## gaseous TeCl(NCO)⁺, doublet, cation of: chloro(isocyanato)tellurium
ωB97X-D3(BJ) results
ZPE correction: 0.398 eV
lowest vibrational frequency in the harmonic approximation: 68 cm-1
maximum harmonic vibrational wavenumber: 2356 cm-1

## titanium disilicide in No. 63, free-standing [100] nanowire (d = 0.55 nm), 6-atom Ti2Si4 repeat unit
r2SCAN meta-GGA results
remark: not checked against measurements; magnetic here, unlike the bulk, perhaps spuriously
formation energy per atom relative to the parent bulk crystal at 0 K: 1.410 eV per atom
effective surface energy γ_eff at 0 K (excess energy per nominal area): 2.21 J m⁻²

## bare Ag(111), ordered monolayer of the phosphonic acid C8H19O3P (R-PO(OH)2 → RPO3H* + ½ H2, R = octyl), 4.63 molecules per nm², 1 per cell
rev-vdW-DF2 results
remark: this kind of calculation missed its lab check; such changes were mostly too negative
work function change upon coating: -0.81 eV

## α-aluminum(III) oxide in No. 167, substitutional Ge impurity at the Al site, charge -2, spin 1/2, about C3 symmetry, nucleus: Ge with 3 O at 2.05 Å, part of the defect and with the most spin
PBEsol on HSE06 geometries results
remark: this charge is never the stable one
nuclear quadrupole coupling constant CQ of ⁷³Ge: 136 MHz
spin-up minus spin-down electron count in the atom's Voronoi cell: 0.515 electrons

## (2×1) Si(001) with H termination everywhere else, band of the antisymmetric Si-H stretch of SiH3 bonded to Si (one mode per cell) at the reacting site after the step Si2H6(g) → SiH3* + SiH3* (at neighbouring atoms of two dimers in one row (bare Si and bare Ge)), in-plane cell area of 2.4 nm²
rev-vdW-DF2 results
remark: the product may have lower forms
average length of the stretching bonds: 1.497 angstrom

## hexagonal SiC (4H, P6₃mc) containing 7.6×10²⁰ Ge atoms/cm³ in place of 1.56% of the Si atoms, neutral dopant in a periodic supercell, hexagonal site with 4 C neighbors, undoped r2SCAN lattice parameters, 3m site symmetry, without SOC
TASK on r2SCAN geometries results
remark: the same calculation in HSE06 missed its lab check; another form is close in energy, and other methods may prefer it
calculated doping-induced band gap change between the host-like band edges: 0.007 eV

## uncovered (111) face of iridium, Ga atom (in CH3Ga; bonded to C, and to 3 Ir of the surface) of reacted GaMe3 (split into CH3Ga (on Ir) and 2 × CH3 (on Ir)), adsorption density 0.98 nm⁻²
r2SCAN ΔSCF on r2SCAN+rVV10 geometries results
remark: its lab check passed, but had no case like this; its calibration, in a metal, may not carry over; other products may be lower
EB(Ga 2p3/2) (EF = 0, calibrated to one experimental line): 1116.11 eV

## gas-phase reaction WO2I2 → WO2I + I
r2SCAN-D4//PBE0-D3(BJ) results
bond dissociation enthalpy at 298 K: 315.9 kJ/mol

## otherwise H-covered Si(001)-2×1 with rebonded SB steps, reaction Si2H6(g) → Si2H5* + H* (dissociative adsorption) at two neighbouring rebonded atoms at a step's foot (bare Ge and bare Ge), 4.73 nm² cell
transition-state theory on rev-vdW-DF2//r2SCAN+rVV10 results
remark: r2SCAN+rVV10 missed its lab check on barriers
common logarithm of the rate constant in s⁻¹ for the adsorbed reactant to cross the barrier at 1000 °C: 11.3

## AlB2-type NbB2 in P6/mmm, r2SCAN structure
r2SCAN + Boltzmann transport with a constant mean free path results
remark: this method missed its lab check
ordinary low-field Hall coefficient RH for B ∥ a at 295 K (negative for electrons): -1.43 ×10⁻¹⁰ m³/C
weak-field ordinary Hall constant at 295 K for a c-axis field (positive if hole-like): -0.747 ×10⁻¹⁰ m³/C
directional mean of the ordinary Hall coefficient for ωcτ ≪ 1 at 295 K (RH < 0 for electrons): -1.21 ×10⁻¹⁰ m³/C

## gas-phase dissociative electron attachment e⁻ + InMe2(NMe3) → InMe2⁻ + NMe3
r2SCAN-D4//ωB97X-D3(BJ) results
remark: not checked against measurements
thermochemical onset at 0 K: -0.49 eV

## the gas-phase reaction HfI4 + SiF(OH)(OSiH3)2 → Hf(OSiF(OSiH3)2)I3 + HI, second reactant: a molecular model of a silanol beside a fluoride; surface modeled: silica
PBE0-D3(BJ)//ωB97X-D3(BJ) results
remark: not checked against measurements
ΔH of reaction at 298 K: -26.7 kJ/mol